PBEsol+DMFT gives Fe3Ge2Mn2N2V [Fmm2, orthorhombic] a largest paramagnetic-state d-shell local moment at long times of 1.489 μB, a maximum short-time (τ = 0) d-shell moment of 2.447 μB and a m*/m_band of 2.413.